Formula & Space group & System & Functional & Result \\
\hline
NbWSe$_4$ & P$\bar{6}$m2 & - & DFT (r2SCAN) & DOS within ~0.2 eV of E$_F$ 0.447 states/eV per atom \\
TaTi$_2$CoSi$_4$ & Pmmm & - & DFT-PBEsol & volume per atom 13.6 Å³ per atom \\
Pd$_5$Hg & P3m1 & - & DFT-PBE & volume per atom 16.3 Å³ per atom \\
Zr3Nb3C4 & P3m1 & at 5 GPa & TPSS & computed E$_g$ 0.00 eV \\